Simulation summary

- amorphous InGaZnO4 of low density (5.24 g/cm³), O atom (bonded to 2 In and 2 Zn; 3.83 Å from the defect) at an O vacancy (charge +2; the missing O was bonded to 1 In, 1 Ga and 1 Zn; nearest metals Zn at 2.2 Å, Ga at 3.0 Å, Zn at 3.4 Å, In at 3.4 Å and Zn at 3.4 Å): HSE06 on r2SCAN geometries (remark: such values missed their lab check; a learned potential made the glass; the structure isn't a minimum in HSE06; includes a lasting rearrangement of the glass) quadrupole coupling C_Q of ¹⁷O 2.53 MHz